Within r2SCAN, the Hf-Rh-Sn compound Hf2Rh9Sn (space group P4/mmm, #123) is found to have an avg. Bader charge (Hf) of 1.80 e, an avg. Bader charge (Rh) of -0.50 e and an avg. Bader charge (Sn) of 0.89 e.

RbNpSbO6 (space group Imma, #74) was studied in r2SCAN+U, where its avg. Bader charge (Rb) equals 0.92 e, its avg. Bader charge (Np) equals 2.90 e, its avg. Bader charge (Sb) equals 3.12 e and its avg. Bader charge (O) equals -1.16 e.

Within r2SCAN, CaZrAs2 (space group R3m) is found to have an avg. Bader charge (Ca) of 1.41 e, an avg. Bader charge (Zr) of 1.82 e and an avg. Bader charge (As) of -1.62 e.

La7GeP5 (space group Cmcm) was studied in r2SCAN+rVV10, where its avg. Bader charge (La) equals 1.55 e, its avg. Bader charge (Ge) equals -1.95 e and its avg. Bader charge (P) equals -1.78 e.

Within r2SCAN, Cu2ZnGa (space group Pmmn) is found to have an avg. Bader charge (Cu) of -0.14 e, an avg. Bader charge (Zn) of 0.19 e and an avg. Bader charge (Ga) of 0.10 e.

Within r2SCAN, the Fe-Ni-Al compound FeNiAl12 (space group Amm2, #38) is found to have an avg. Bader charge (Fe) of -4.61 e, an avg. Bader charge (Ni) of -3.74 e and an avg. Bader charge (Al) of 0.70 e.

Within r2SCAN, Cs3NaAg2F9 (cesium sodium silver fluoride) (space group P-3m1, #164) is found to have an avg. Bader charge (Cs) of 0.92 e, an avg. Bader charge (Na) of 0.91 e, an avg. Bader charge (Ag) of 1.39 e and an avg. Bader charge (F) of -0.72 e.

Within r2SCAN, NiInS2 (nickel indium sulfide) (space group Cc, #9) is found to have an avg. Bader charge (Ni) of 0.56 e, an avg. Bader charge (In) of 1.24 e and an avg. Bader charge (S) of -0.90 e.

the Sr-Au-Ga compound SrAu2Ga2 (space group P4/nmm, #129) was studied in r2SCAN, where its avg. Bader charge (Sr) equals 1.45 e, its avg. Bader charge (Au) equals -1.06 e and its avg. Bader charge (Ga) equals 0.34 e.

Ti2Co2BiSb (titanium cobalt bismuth antimonide) (space group Pm, #6) was studied in r2SCAN, where its avg. Bader charge (Ti) equals 1.35 e, its avg. Bader charge (Co) equals -0.92 e, its avg. Bader charge (Bi) equals -0.44 e and its avg. Bader charge (Sb) equals -0.43 e.

C10H12I4N2Pb (space group P21/c) was studied in r2SCAN+rVV10, where its avg. Bader charge (N) equals -1.17 e, its avg. Bader charge (H) equals 0.27 e, its avg. Bader charge (Pb) equals 1.01 e, its avg. Bader charge (C) equals 0.05 e and its avg. Bader charge (I) equals -0.60 e.

Within r2SCAN+rVV10, Ta3SeBr4Cl3 (space group P3m1, #156) is found to have an avg. Bader charge (Ta) of 1.61 e, an avg. Bader charge (Se) of -0.70 e, an avg. Bader charge (Br) of -0.58 e and an avg. Bader charge (Cl) of -0.60 e.

Within r2SCAN, Ag4Zn3Al2 (space group P-1) is found to have an avg. Bader charge (Ag) of -0.50 e, an avg. Bader charge (Zn) of 0.06 e and an avg. Bader charge (Al) of 0.92 e.

Within r2SCAN+U+rVV10, CrXeF6 (space group P21/c, #14) is found to have an avg. Bader charge (Cr) of 2.31 e, an avg. Bader charge (Xe) of 1.29 e and an avg. Bader charge (F) of -0.60 e.

Within r2SCAN+U+rVV10, CsTi(C2O4)2·5H2O (space group P21/m, #11) is found to have an avg. Bader charge (Cs) of 0.91 e, an avg. Bader charge (Ti) of 2.14 e, an avg. Bader charge (H) of 0.64 e, an avg. Bader charge (C) of 1.75 e and an avg. Bader charge (O) of -1.27 e.

Within r2SCAN+rVV10, cisplatin (diamminedichloroplatinum) is found to have an avg. Bader charge (Pt) of 0.66 e, an avg. Bader charge (N) of -1.08 e, an avg. Bader charge (H) of 0.44 e and an avg. Bader charge (Cl) of -0.58 e.

Sr2GaGeSe5 (space group Cmc21, #36) was studied in r2SCAN+rVV10, where its avg. Bader charge (Sr) equals 1.51 e, its avg. Bader charge (Ga) equals 1.05 e, its avg. Bader charge (Ge) equals 0.84 e and its avg. Bader charge (Se) equals -0.98 e.

Within r2SCAN+U, PbMnPuO5 (space group P-1) is found to have an avg. Bader charge (Pb) of 1.42 e, an avg. Bader charge (Mn) of 1.59 e, an avg. Bader charge (Pu) of 2.66 e and an avg. Bader charge (O) of -1.14 e.

Within r2SCAN, the Ca-Zn-Ga compound Ca4ZnGa3 (space group Pmm2, #25) is found to have an avg. Bader charge (Ca) of 1.33 e, an avg. Bader charge (Zn) of -1.19 e and an avg. Bader charge (Ga) of -1.37 e.

CuC2O2N2H10Cl2 (space group P-1, #2) was studied in r2SCAN+rVV10, where its avg. Bader charge (N) equals -0.59 e, its avg. Bader charge (H) equals 0.21 e, its avg. Bader charge (Cu) equals 1.05 e, its avg. Bader charge (C) equals 0.40 e, its avg. Bader charge (O) equals -0.75 e and its avg. Bader charge (Cl) equals -0.65 e.

Within r2SCAN, Sc3CoC4 (scandium cobalt carbide) (space group Immm, #71) is found to have an avg. Bader charge (Sc) of 1.67 e, an avg. Bader charge (Co) of 0.12 e and an avg. Bader charge (C) of -1.28 e.

Within r2SCAN, ZrRhPtAu (space group Pmmm) is found to have an avg. Bader charge (Zr) of 1.88 e, an avg. Bader charge (Rh) of -0.47 e, an avg. Bader charge (Pt) of -0.81 e and an avg. Bader charge (Au) of -0.59 e.

Mn4SnTe8 (manganese tin telluride) (space group R-3m, #166) was studied in r2SCAN+rVV10, where its avg. Bader charge (Mn) equals 0.91 e, its avg. Bader charge (Sn) equals 0.76 e and its avg. Bader charge (Te) equals -0.55 e.

Within r2SCAN, the La-Rh-Ag compound LaRhAg (space group Pmma, #51) is found to have an avg. Bader charge (La) of 1.48 e, an avg. Bader charge (Rh) of -1.01 e and an avg. Bader charge (Ag) of -0.48 e.